Computed values

PBEsol at r2SCAN's lattice predicts that Hᵢ in fluorite CaF₂ (charge state +1, D2h point symmetry) has a mean separation of the defect's hydrogen atom from 2 neighbouring fluorine atoms of 1.132 Å and a H···F distance from the defect H atom to the nearest acceptor it points toward of 1.133 Å.